First-principles data

- amorphous Ga-Zn-O with Ga:Zn = 2:1, Ga atom (bonded to 4 O; 3.17 Å from the defect) at an O vacancy (charge 0; the missing O was bonded to 2 Ga and 1 Zn; nearest metals Zn at 1.3 Å, Ga at 1.6 Å, Ga at 2.8 Å, Ga at 3.2 Å and Ga at 3.5 Å): HSE06 on r2SCAN geometries (remark: such values missed their lab check; a learned potential made the glass; includes a lasting rearrangement of the glass) ⁷¹Ga quadrupolar coupling constant C_Q 20.5 MHz
- amorphous In-Ga-O with In:Ga = 2:1, O atom (bonded to 3 Ga; 2.38 Å from the defect) at interstitial H (charge -1; as H on metal; nearest metals Ga at 1.8 Å, In at 1.9 Å, Ga at 2.5 Å, Ga at 2.9 Å and Ga at 3.1 Å): r2SCAN (remark: such values missed their lab check; a learned potential made the glass; usually not the lowest form at this charge) nuclear quadrupole coupling constant C_Q of ¹⁷O 7.04 MHz, asymmetry ηQ of the quadrupole coupling tensor 0.21
- interstitial H near the interface of SiO₂ on Si₀.₇₅Ge₀.₂₅(001) strained to Si, on the a-SiO₂ side, 0.6 Å from interface 1, bonds to Si: 1 at charge +1, 1 at charge -1: HSE06 (remark: one site in one model; its rebonding leaves an atom further out short of a bond) net spin magnetic moment in charge state 0 1 μB, distance from the H atom to its nearest bonded neighbor, Si, in the 0 charge state 1.478 Å, IAO atomic charge of H for the defect in charge state 0 -0.15 e, maximum Hirshfeld spin moment on a single atom (Si), charge state 0 0.48 μB
- Ir (Fm-3m), cleavage through a sheet of Ru on Ir sites in the (111) plane, 3.91 Ru per nm² or 1 per 4 primitive cells of the plane, neutral cell, cut between atomic planes 2.22 Å apart: PBEsol on rescaled r2SCAN geometries (remark: the same calculation in r2SCAN missed its lab check; may be of another magnetic state) E_seg per Ru atom (bulk → relaxed cleavage surface, negative values weaken cohesion) 0.27 eV, relative change in relaxed work of separation with respect to the pure crystal 3.1 %